Calculated properties

BrCl6Cs2Cu (space group I4/mmm), (100) facet, t_film = 15.0 Å by r2SCAN meta-GGA -> valence band maximum below the vacuum level 6.9 eV